DFT results

We ran Eliashberg theory (on r2SCAN's linear response, with PBEsol's spin-orbit correction) on Hf2ZrN (space group Cmmm, orthorhombic) and found that its γ (r2SCAN, with SOC correction if any) is 4.77 mJ/(mol K²), its anisotropic Migdal–Eliashberg critical temperature Tc (r²SCAN, SOC-corrected where applicable) is 0.0 K, its EPC constant λ (r2SCAN, SOC-corrected where applicable) is 0.29, its Tc from the isotropic Eliashberg equations using r2SCAN with any SOC correction applied is 0.0 K, its λep⟨(ħω)²⟩ is 259 meV² and its logarithmic average phonon frequency ω_log in r2SCAN, including any spin-orbit correction is 20.4 meV.
When L12 VRh3 (spin-orbit: if heavy) is calculated with r2SCAN with the coupling to phonons, the γ (r2SCAN, with SOC correction if any) is 6.11 mJ/(mol K²).